DFT results

When Sc2TaNbO8 (P2) (+4.5% shear strain between [010] and [100]) is calculated with HSE06, the calculated energy band gap is 5.28 eV. We ran HSE06@PBE on Cd3 Mg1 S6 Zn2 (P3m1, No. 156) ((0001)-plane biaxial strain: -1%) and found that its calculated direct band gap is 2.394 eV.